DFT (r2SCAN) run on TiRuIrAl (F-43m) finished: mean phonon frequency (Ti) = 275 cm-1, mean phonon frequency (Ru) = 200 cm-1, mean phonon frequency (Ir) = 145 cm-1, mean phonon frequency (Al) = 319 cm-1
DFT (r2SCAN) run on LaYGa2O6 (Pmc21), at 600 K finished: frequency below which heat is carried (50%) = 64 cm-1, frequency below which heat is carried (90%) = 233 cm-1
HSE06 + SOC run on rhombohedral AlSiP (R3m, rhombohedral) finished: undoped conductivity over relaxation time (900 K) = 0.00032 ×10¹⁸ per Ω m s
PBEsol+U run on cubic FeN (iron mononitride) (F-43m, cubic) finished: highest polar longitudinal frequency = 616 cm-1
DFT (r2SCAN) run on orthorhombic MgRhIr2 (Imm2, orthorhombic) finished: plasma energy (a) = 7.2 eV, plasma energy (b) = 3.7 eV, plasma energy (c) = 5.6 eV
hybrid DFT (HSE06) run on PrCuPb (P63/mmc) finished: undoped Seebeck coefficient (300 K) = -5 μV/K, undoped Seebeck coefficient (600 K) = -12 μV/K, undoped Seebeck coefficient (900 K) = -18 μV/K
DFT (r2SCAN) run on HfCoAs (F-43m) finished: mean phonon frequency (Hf) = 140 cm-1, mean phonon frequency (Co) = 232 cm-1, mean phonon frequency (As) = 198 cm-1
r²SCAN+rVV10 run on trigonal InGeTe3 (P-31m, trigonal) (remark: without LO-TO splitting) finished: top optical phonon = 286 cm-1
r²SCAN+rVV10 and r²SCAN run on α-bismuth monobromide finished: mean longitudinal polar phonon = 13 meV
hybrid DFT (HSE06) run on Ca2PdF6 (Cmce) finished: electronic permittivity = 2.38, refractive index = 1.54, birefringence = 0.041, reflectance below the gap = 0.046, electronic polarisability = 9.12 Å³ per formula unit
r²SCAN and r²SCAN+rVV10 run on hexagonal W2MoS6 (P-6m2, hexagonal) (remark: signs depend on the cell's orientation) finished: electrons' part of the Pockels coefficient (r22) = 0.29 pm/V
DFT (r2SCAN) run on verbeekite (palladium diselenide), at 600 K finished: median free path (heat carriers) = 23 nm, median speed (heat carriers) = 1.9 km/s, median lifetime (heat carriers) = 11 ps